We ran r²SCAN on S on O's site in α-Al2O3 (R-3c) (charge +4, S relaxed off the site, like an interstitial beside a vacancy) and found that its shortest S–O distance among the neighbors of S and of its initial site is 1.61 angstrom, its S–O stretching force constant for the nearest O among the neighbors of S and of its initial site is 22.1 eV/Å², its S–O distance for the 2nd nearest O atom among the neighbors of S and of its initial site is 1.62 angstrom, its spring constant for stretching between sulfur and the 2nd closest oxygen atom adjacent to it or to its initial position is 20.1 eV/Å², its shortest S–Al distance among the neighbors of S and of its initial site is 2.18 angstrom and its S–Al stretching force constant for the nearest Al among the neighbors of S and of its initial site is 12.8 eV/Å².